Calculated properties

aluminium phosphide (AlP) (F-43m), brittle cleavage parallel to the (111) crystallographic plane, cleaved between atomic layers 2.37 Å apart, one surface Al-terminated and the other P-terminated | DFT (r2SCAN) | density of broken bonds 7.7 per nm² | longitudinal elastic stiffness along the plane's normal 181 GPa
beryllium telluride (BeTe) (F-43m), brittle cleavage parallel to the (110) crystallographic plane, cleaved between atomic layers 2.00 Å apart, each surface terminated by both Be and Te | DFT (r2SCAN) | density of broken bonds 8.8 per nm² | longitudinal elastic stiffness along the plane's normal 122 GPa
hafnium diboride (HfB2) (P6/mmm), brittle cleavage parallel to the (0001) crystallographic plane, AlB2-type, cleaved between atomic layers 1.74 Å apart to give B- and Hf-terminated surfaces | DFT (r2SCAN) | density of broken bonds 70.4 per nm² | longitudinal elastic stiffness along the plane's normal 469 GPa